formula & case & theory & remark & ground-state q$_{Bader}$(C) [e] & final-state Bader charge of C, including the core-hole charge [e] & increase in the adsorbate's Bader electron population with the core hole (an overestimate of the charge transfer) \\
\hline
a-SiO$_{2}$ (4.1 OH/nm²) & C atom (in C2H5S; bonded to 2 H, C and S) of the adsorbed product of the step OH* + EtSH → SEt* + H2O, adsorbed at a surface density of 0.69 × 10¹⁴ per cm² & r²SCAN on r²SCAN+rVV10 geometries & one small patch, and a learned potential made the glass; the surface is metastable, as it has a lower form; the product may have lower forms & -0.07 & -1.07 & 0.13 \\